First-principles data

NaAlTe2 (R-3m); DFT-r2SCAN; volume 27.1 Å3/atom
Ag5Al (P4/mmm), -0.75% [100] uniaxial strain; DFT-PBEsol; volume 16.4 Å3/atom
Ti2ZrNi4Sb4 (I-42m), under +4.5% shear between [100] and [001]; PET-OMat-S (machine-learned potential) (remark: without LO-TO splitting); highest-frequency Γ mode without LO–TO splitting 265 cm^-1
BaLaIr2Ge6 (Amm2); DFT (LDA); density of states N(E) averaged over approximately EF ± 0.2 eV 0.315 states/eV per atom
CO2 (C2); r2SCAN+D3(BJ); average high-frequency dielectric constant 2.690; direction-averaged n(0) 1.640 [experiment: CO2 (cubic): refractive index 1.4 (at 589 nm, solid CO2)]
CsOsF6 (R-3m), under +3.6% shear between [1-100] and [11-20]; DFT-HSE06; largest single-site spin moment (m_max) 1.726 Bohr magnetons; elastic strain energy 0.530 meV atom⁻¹; shearing stress 0.239 GPa
InAlSeS (P3m1); AFQMC; cohesion energy 3.728 eV atom⁻¹
Sn3Pb3Si2 (P3m1), +1% biaxial strain in the (0001) plane; DFT-r2SCAN; strain along the (0001) plane normal -0.568 %
Cu4ZnAl (C2/m); DFT-r2SCAN (remark: doubtful: it relaxed to a cell whose proportions differ from the given one's by over 8%); θD^el 338.3 K
Li2SnSSe2 (Imm2); MS0; volume 24.0 Å3/atom
Ca3BeN2O (P4/mmm); DFT-PBEsol; hole conductivity effective mass (directional harmonic mean) 0.697 m_e
InAl4Sb5 (I-4); PET-OMAD-S (machine-learned potential); stiffness matrix element C44 35.05 GPa; ν_VRH 0.268; Vickers hardness predicted by an empirical model 4.074 GPa; isotropic aggregate VP 4.303 km s⁻¹; polycrystalline transverse sound velocity 2.424 km s⁻¹; θD^el 258.2 K
La2AsO2 (I4/mmm); DFT-r2SCAN; incompressibility 69 GPa
InAl4P5 (I-4m2); DFT-HSE06 (remark: doubtful); electron effective mass m* 0.37 m_e
Sc2SiGeSe6 (R3); DFT (LDA) (remark: without LO-TO splitting); highest-frequency Γ mode without LO–TO splitting 456 cm^-1
CdInAsS (R3m); DFT-PBEsol; formation energy -0.40 eV atom⁻¹
AlZrZn2 (P4/mmm); PET-MAD-S 1.6 (machine-learned potential) (remark: doubtful: it relaxed to a cell whose proportions differ from the given one's by over 8%); polycrystalline shear modulus in the Voigt-Reuss-Hill approximation 35.06 GPa; aggregate Young's modulus Y (VRH) 94.16 GPa; stiffness matrix element C11 126.9 GPa; stiffness matrix element C12 90.89 GPa; stiffness matrix element C13 72.61 GPa; stiffness matrix element C33 175.9 GPa
tetragonal SiS2, (001)-plane biaxial strain: +1.6%; DFT-r2SCAN; elastic strain energy 0.825 meV atom⁻¹; average of the two in-plane principal stresses (tension taken as positive) 0.424 GPa
LaLuO3 (P3m1), P = 3 GPa; DFT-PBEsol; lowest q = 0 optical phonon frequency ν_opt (minus sign if imaginary) 103.3 cm^-1; orientation-averaged phonon thermal conductivity at 300 K 6.040 W m-1 K-1; lattice thermal conductivity perpendicular to the c axis at 300 K 5.820 W m-1 K-1; phonon thermal conductivity along the c-axis at 300 K 6.480 W m-1 K-1; Tr(κL)/3 at 300 K with zero isotopic mass variance 6.041 W m-1 K-1
TiW (P21/m); DFT-PBEsol; density of states N(E) averaged over approximately EF ± 0.2 eV 1.166 states/eV per atom; mean Fermi speed 3.282 10⁵ m/s; orientationally averaged unscreened plasma frequency 5.421 eV; direction-averaged resistivity scaling figure of merit (ρ0λ) 7.256 10⁻¹⁶ Ω m²
Ba4N2HBr (R-3m); vdW-DF3-opt2 (remark: doubtful: it includes the strain energy of another functional's geometry); formation energy -1.08 eV atom⁻¹
IrRh3 (I4/mmm); DFT-r2SCAN; density of states N(E) averaged over approximately EF ± 0.2 eV 1.131 states/eV per atom; mean Fermi speed 5.189 10⁵ m/s; orientationally averaged unscreened plasma frequency 8.821 eV; in-plane Drude plasma frequency 9.000 eV; intraband plasma frequency ωp (E ∥ c) 8.451 eV; direction-averaged resistivity scaling figure of merit (ρ0λ) 4.114 10⁻¹⁶ Ω m²
In2AlGaSSe3 (Cm); DFT (LDA); volume 25.1 Å3/atom
GaAl2P2Sb (I-4m2), at 2 GPa; PBEsol on HSE06 bands+SOC; spherically averaged electron mobility μn (300 K) 437.4 cm²/(V s); μe in the basal plane at 300 K 594.5 cm²/(V s); μe along c at 300 K 123.4 cm²/(V s); isotropically averaged hole mobility (T = 300 K) 663.9 cm²/(V s); μh in the basal plane at 300 K 801.5 cm²/(V s); hole drift mobility μp (∥ c, T = 300 K) 388.8 cm²/(V s)
kesterite Cu2ZnGeTe4, +2% [100] uniaxial strain; DFT-PBEsol; lowest q = 0 optical phonon frequency ν_opt (minus sign if imaginary) 53.01 cm^-1
Ga2InN2As (P3m1); DFT-PBEsol; formation energy -0.06 eV atom⁻¹
Hg3SSe2 (P3m1), -2.4% [11-20] uniaxial strain; Stillinger-Weber (force field) (remark: without LO-TO splitting); highest-frequency Γ mode without LO–TO splitting 341 cm^-1
Cu2CoSiSe4 (I-42m); DFT-HSE06 (remark: doubtful); computed E_gap 1.62 eV
CuAlTe2 (P-4m2); PET-OMAD-S (machine-learned potential); formation energy -0.27 eV atom⁻¹
Ti3Ir2NiGa3 (P-62m); DFT-HSE06; density of states N(E) averaged over approximately EF ± 0.2 eV 0.100 states/eV per atom
Al2STeSe (Cc); SCAN+rVV10; enthalpy of mixing ΔH_mix from the Imm2 end members Al2SSe2 and Al2STe2 10.38 meV atom⁻¹
SrRu2Si2 (I4/mmm); HISS; volume 18.1 Å3/atom